First-principles data

According to r2SCAN+rVV10 with HSE06 band edges, Au(111) on Sr2TiO4(001) (K2NiF4 structure) has an electron Schottky barrier of 1.84 eV.